Calculated properties

According to DFT (PBEsol), Au2ZnGeS4 in I-42m has a formation energy of -0.24 eV per atom.

According to r2SCAN meta-GGA, Al5P2Sb3 in I-4m2 has a formation energy of -0.39 eV per atom.

At the DFT-LDA level, Ca4Nb2Se9 in P63/m (remark: doubtful: it includes the strain energy of another functional's geometry) shows a formation energy of -1.26 eV per atom.

According to mBEEF, YNbN2 in P63/mmc has a formation energy of -1.56 eV per atom.

According to HSE06 hybrid DFT, Ga4PN3 in R3m (remark: doubtful: it includes the strain energy of another functional's geometry) has a formation energy of -0.32 eV per atom.

According to mBEEF, PdSnSb2 in Cmmm has a formation energy of -0.23 eV per atom.

According to optPBE-vdW, Rh3PdGa2 in P2/m has a formation energy of -0.41 eV per atom.

At the DFT (PBEsol) level, Ta2Se5 in C2/c shows a formation energy of -0.52 eV per atom.